| crystal | symmetry | case | method | remark | result |
|---|---|---|---|---|---|
| Ba5CaO6 | No. 12 | - | GGA-PBEsol | doubtful | electron effective mass 0.51 m₀ |
| BaMg2AgSi | No. 107 | (100) face, 4.5 Å film | PET-OMat-S (machine-learned potential) | - | surface formation energy 0.63 J/m^2 |
| Rb2LiAlF6 | No. 164 | - | HSE | - | calculated energy band gap 9.13 eV |
| LaAu6 | C2/c | (100) surface, 7.7 Å film | OFR2 | - | E_vac − EF 4.58 eV |